When As2 Ga3 Sb1 in I-4m2 is calculated with DFT-PBE, the atomic volume is 26 A^3/atom.

We ran DFT-PBEsol on Sc2AlInN4 in Pmma (2 + 2 superlattice) and found that its average distance from Al to its 6 nearest neighbors is 2.182 Å.

We ran DFT (LDA) on a two-dimensional (2D) nanosheet of In1 Sb1 Se1 Te2 (remark: doubtful) and found that its electron affinity (EA) is 5.1 eV.

We ran DFT-PBE on Al1 As1 In1 P1 in Pmm2 and found that its ρ_calc is 4.140 g/cm^3, its ⟨dNN⟩ is 2.476 Å, its cell length a is 4.109 Å, its cell length b is 4.137 Å, its c lattice constant is 5.844 Å and its average distance from P to its 4 nearest neighbors is 2.499 Å.

We ran DFT-PBEsol on Eu1 Sr1 Tl4 in P-6m2 (1/1 superlattice) and found that its formation energy is -0.4 eV per atom.

When Mo2 Nb1 Ti1 in C2/m is calculated with DFT (LDA) (remark: doubtful: it includes the strain energy of another functional's geometry), the formation energy is -0.1 eV per atom.

When cubic LaAlO3 in Pm-3m is calculated with HSE06+D3(BJ), the calculated E_gap is 4.9 eV. When LaAlO3 (perovskite) is measured, the band gap is 5.6 eV (d-state bandgap).

We ran DFT-HSE06 on a two-dimensional (2D) nanosheet of Te2 W1 and found that its ionization potential is 5.0 eV.

We ran PBE+D3(BJ) on a two-dimensional (2D) nanosheet of Br1 N1 Nb1 (180°-twisted bilayer, Br-on-Br stacking) and found that its cell length a is 3.305 Å, its ⟨dNN⟩ is 2.278 Å, its distance between the outermost atomic planes is 8.241 Å and its distance between the centres of the two layers is 5.526 Å.

When As1 P1 Ta1 in Pmmn (2/2 superlattice) is calculated with DFT-PBE, the formation energy is -0.4 eV per atom.

We ran PBE+D3(BJ) on a two-dimensional (2D) nanosheet of Se1 Sn1 Te1 (bilayer, parallel stacking, Te over Se) and found that its electronic density of states near the Fermi level (within about 0.2 eV) is 0.413 states/eV per atom and its binding energy per unit area between the two layers is 0.233 J m⁻².

We ran DFT-PBE on Ge4 Si2 Sn1 Ti1 in P2221 (2/2 superlattice) and found that its electronic density of states near the Fermi level (within about 0.4 eV) is 0.351 states/eV per atom.

When a two-dimensional (2D) nanosheet of Mo1 S1 Se1 (parallel-stacked bilayer with S in the hollow position) is calculated with vdW-DF-C09, the calculated E_gap is 0.8 eV.

We ran DFT (LDA) on a sheet of GaSe and found that its ionization potential is 6.0 eV.

When Mo is calculated with WC, the electronic density of states near the Fermi level (within about 0.4 eV) is 0.652 states/eV per atom.

We ran SevenNet-0 (machine-learned potential) on Cr1 Fe1 in P4/nmm (2/2 superlattice) (remark: not the ground state) and found that its atomic volume is 12 A^3/atom.